Calculated properties

## monoclinic gallium(III) oxide, aluminum–beryllium defect pair (Al_Ga–Be_Ga), charge +1, spin 1, on the Ga site with 4 O at a mean 1.84 Å and the Ga site with 6 O at a mean 2.00 Å, about C1 symmetry, nucleus: Be with 4 O at 1.59 to 1.80 Å, part of the defect, 1.8 Å from the atom with the most spin
hybrid DFT (HSE06) results
⁹Be hyperfine tensor principal value of least absolute size: 2.18 MHz
intermediate-magnitude principal ⁹Be hyperfine value: 2.69 MHz
largest-magnitude principal ⁹Be hyperfine value: 4.31 MHz